Simulation summary

Sr3Mn2RuO9 (space group P-3m1, No. 164) by r²SCAN+U -> formation enthalpy -2.4 eV per atom
Sr3Ag2Al9 (space group Immm) by r2SCAN -> C44 58.6 GPa, C55 41.3 GPa, C66 62.2 GPa
LaZrRh2 (space group P4/mmm, No. 123) by r2SCAN -> atomic volume 20 Å³/atom
Co3(P2O7)2 (space group P-1, No. 2) by r²SCAN+U -> C44 32.8 GPa, C55 43.9 GPa, C66 44.7 GPa, C14 -16.3 GPa, C15 -24.6 GPa, C16 -40.3 GPa